We ran r²SCAN on the (11-20) surface of Ir7Sn4B3 (P63/m) and found that its surface energy per unit area is 1.52 J m-2.
When O5 Sr2 Ti2 (P4/mmm) is calculated with r²SCAN, the mass per unit volume is 4.96 g/cm3, the energy relative to competing phases is 61 meV atom⁻¹, the energy of cohesion is 6.20 eV/atom and the electronic density of states at the Fermi level N(EF) is 0.19 per eV per atom.
We ran r²SCAN on Mg1 Ni27 Si26 (Pm-3m) and found that its net magnetic moment μ is 0.00 μB per atom.
When Na2MgCl4 (Pbam) is calculated with r²SCAN+rVV10, the net magnetic moment μ is 0.00 μB per atom.